Computed values

DFT (r2SCAN) predicts that HfO₆Si₂ (Cm) has an average of the 6 shortest interatomic distances from the Si site of 1.822 angstrom. DFT (r2SCAN) gives La₂MgO₆Si (C2/m) an average of the 6 shortest interatomic distances from the Si site of 1.795 angstrom. DFT (r2SCAN) predicts that Mg₃O₈SiZn₃ (C2/m) has an average of the 6 shortest interatomic distances from the Si site of 1.815 angstrom. DFT (r2SCAN) gives Ge₂HfO₈Si (P2/m) an average of the 6 shortest interatomic distances from the Si site of 1.826 angstrom.